An In atom (neighbours O at 2.11, 2.11, 2.12, 2.24 and 2.39 Å; nearest metal Ga at 2.87 Å; 4.89 Å from the defect) at an O vacancy holding one H (charge 0; as H on metal; the missing O was bonded to 1 In, 1 Ga and 1 Zn; nearest metals In at 1.5 Å, Ga at 1.8 Å, Zn at 2.2 Å, Zn at 3.4 Å and Zn at 3.5 Å) in underdense amorphous InGaZnO4 of density 5.24 g/cm³ was studied in r2SCAN (remark: a learned potential made the glass; this form is never the stable one in HSE06), where its s contribution to the local spin moment in the PAW sphere equals 0.007 electrons, its p spin population ρp inside the atom's PAW sphere equals 0.003 electrons and its d-orbital spin population in the atom's PAW sphere equals 0.000 electrons.